Calculated properties

Within ωB97M-V//ωB97X-D3(BJ), the gas-phase dissociation HfMeF⁺ → HfF + CH3⁺ (remark: not checked against measurements) is found to have a D(0 K) of 5.65 eV.
Within ωB97M-V//ωB97X-D3(BJ), gas-phase elimination of an atomic hydrogen anion from CH₂SH⁻ to leave HSCH (parent molecule: sulfanylmethyl radical) (remark: not checked against measurements) is found to have a D(0 K) of 3.49 eV.
Within ωB97M-V//ωB97X-D3(BJ), bond cleavage in gaseous RuO₃F⁻ yielding RuO₂F⁻ and a neutral O atom (remark: not checked against measurements; unsure, as CCSD(T) disagrees) is found to have a D(0 K) of 3.36 eV.
the gas-phase dissociation (SiMe2OMe)2O⁺ (rearranged) → CH3Si(O)(CH3)OCH3 + SiMe2(OMe)⁺ (parent molecule: 1,3-dimethoxytetramethyldisiloxane) was studied in ωB97M-V//ωB97X-D3(BJ) (remark: not checked against measurements), where its D(0 K) equals 3.41 eV.
Within ωB97M-V//ωB97X-D3(BJ), the gas-phase F-loss channel [TaO₂F]⁺ → [TaO₂]⁺ + F (remark: not checked against measurements) is found to have a D(0 K) of 4.10 eV.
Within ωB97M-V//ωB97X-D3(BJ), the unimolecular decomposition SbH₂(NCO)⁻ → NCO + SbH₂⁻ in vacuum (remark: not checked against measurements) is found to have a D(0 K) of 2.67 eV.
Within ωB97M-V//ωB97X-D3(BJ), RuH(PF₃)₃⁺ formation via neutral loss of PF₃ from RuH(PF₃)₄⁺ in the gas phase (remark: not checked against measurements) is found to have a D(0 K) of 1.72 eV.
Within ωB97M-V//ωB97X-D3(BJ), the gas-phase dissociation SiCl2(NMe3)⁻ (in loosely held pieces) → SiCl(NMe3)⁻ (as loosely held pieces) + Cl (remark: not checked against measurements) is found to have a D(0 K) of 4.45 eV.
Within ωB97M-V//ωB97X-D3(BJ), the gas-phase dissociation PMe2(iPr)⁺ → PMe(iPr)⁺ + CH3 (remark: not checked against measurements) is found to have a D(0 K) of 2.77 eV.
the gas-phase dissociation RuO2H2⁺ (rearranged) → Ru(O)H2⁺ (rearranged) + O was studied in ωB97M-V//ωB97X-D3(BJ) (remark: not checked against measurements; unsure, as CCSD(T) disagrees), where its D(0 K) equals 2.75 eV.
Within ωB97M-V//ωB97X-D3(BJ), the gas-phase dissociation CrCp⁺ → Cr + Cp⁺ (remark: not checked against measurements) is found to have a D(0 K) of 4.56 eV.
Within ωB97M-V//ωB97X-D3(BJ), bond cleavage in gaseous InCl₂(OCH₂CF₃)⁻ yielding InCl(OCH₂CF₃)⁻ and a neutral Cl atom (remark: not checked against measurements) is found to have a D(0 K) of 2.77 eV.
Within ωB97M-V//ωB97X-D3(BJ), the gas-phase dissociation InCl3(py)⁺ → InCl2(py)⁺ + Cl (py: pyridine) (remark: not checked against measurements) is found to have a D(0 K) of 0.79 eV.
Within ωB97M-V//ωB97X-D3(BJ), the dissociation of VI⁺ into V and I⁺ in the gas phase (remark: not checked against measurements; includes a large, rough spin-orbit shift; a ground state's spin is unsure) is found to have a D(0 K) of 5.92 eV.
Within ωB97M-V//ωB97X-D3(BJ), the reaction Ir(N₂)⁺(g) → Ir⁺(g) + N₂(g) (remark: not checked against measurements; a ground state's spin is unsure) is found to have a D(0 K) of 1.65 eV.
bond cleavage in gaseous RuH₂F⁻ yielding RuHF⁻ and a neutral H atom was studied in ωB97M-V//ωB97X-D3(BJ) (remark: not checked against measurements), where its D(0 K) equals 2.55 eV.
Within ωB97M-V//ωB97X-D3(BJ), the gas-phase dissociation SiCl2(NHMe2)⁻ (in loosely held pieces) → SiCl2⁻ + HNMe2 (remark: not checked against measurements) is found to have a D(0 K) of 0.34 eV.
gas-phase elimination of an atomic iodine anion from BBr₂I⁻ to leave BBr₂ was studied in ωB97M-V//ωB97X-D3(BJ) (remark: not checked against measurements), where its D(0 K) equals 1.41 eV.
Within ωB97M-V//ωB97X-D3(BJ), the gas-phase Cl-loss channel [MoCl₃I]⁺ → [MoCl₂I]⁺ + Cl (remark: not checked against measurements) is found to have a D(0 K) of 3.48 eV.
the gas-phase dissociation GeCpMe3⁻ (in loosely held pieces) → GeMe3 + Cp⁻ was studied in ωB97M-V//ωB97X-D3(BJ) (remark: not checked against measurements; the ion is at best metastable), where its D(0 K) equals 0.44 eV.
the gas-phase dissociation Et2S⁺ → CH3CH2S⁺ (rearranged) + C2H5 (parent molecule: diethyl sulfide) was studied in ωB97M-V//ωB97X-D3(BJ) (remark: not checked against measurements), where its D(0 K) equals 1.87 eV.
Within ωB97M-V//ωB97X-D3(BJ), gas-phase elimination of an atomic oxygen anion from WOI⁻ to leave WI (remark: not checked against measurements; a ground state's spin is unsure) is found to have a D(0 K) of 7.92 eV.
the gas-phase dissociation WH6⁺ (rearranged) → WH5⁺ (rearranged) + H was studied in ωB97M-V//ωB97X-D3(BJ) (remark: not checked against measurements), where its D(0 K) equals 2.60 eV.
the gas-phase dissociation Ru(NMe2)⁻ → Ru⁻ + NMe2 was studied in ωB97M-V//ωB97X-D3(BJ) (remark: not checked against measurements; spin-contaminated; an atom's spin-orbit lowering may be too small), where its D(0 K) equals 2.06 eV.
Within ωB97M-V//ωB97X-D3(BJ), gas-phase elimination of an atomic fluorine anion from CF₃CN⁻ to leave CF₂CN (parent molecule: trifluoroacetonitrile) (remark: not checked against measurements) is found to have a D(0 K) of 1.77 eV.
Within ωB97M-V//ωB97X-D3(BJ), the gas-phase dissociation SeH(NEtMe)⁻ (in loosely held pieces) → SeH⁻ + NEtMe (remark: not checked against measurements) is found to have a D(0 K) of 0.37 eV.
Within ωB97M-V//ωB97X-D3(BJ), the gas-phase dissociation Y(vinyl)Cl2⁻ → YCl2 + C2H3⁻ (remark: not checked against measurements) is found to have a D(0 K) of 3.88 eV.
gas-phase elimination of an atomic fluorine anion from CoHF⁻ to leave CoH was studied in ωB97M-V//ωB97X-D3(BJ) (remark: not checked against measurements), where its D(0 K) equals 3.23 eV.
formation of the H⁺ fragment ion from gaseous SiH(OSiH₃)⁺ by neutral loss of Si(OSiH₃) was studied in ωB97M-V//ωB97X-D3(BJ) (remark: not checked against measurements), where its D(0 K) equals 8.25 eV.
Within ωB97M-V//ωB97X-D3(BJ), the gas-phase dissociation Fe(OAc)2⁻ (rearranged) → Fe(OAc) + OAc⁻ (remark: not checked against measurements; a ground state's spin is unsure) is found to have a D(0 K) of 2.74 eV.
the gas-phase dissociation (CH2SiH3)2⁺ → SiH3CH2CH2 + SiH3⁺ (parent molecule: 1,4-disilabutane) was studied in ωB97M-V//ωB97X-D3(BJ) (remark: not checked against measurements), where its D(0 K) equals 2.42 eV.
the dissociation of gaseous TiF₃(OH)⁻ into TiF₃ and OH⁻ was studied in ωB97M-V//ωB97X-D3(BJ) (remark: not checked against measurements), where its D(0 K) equals 4.09 eV.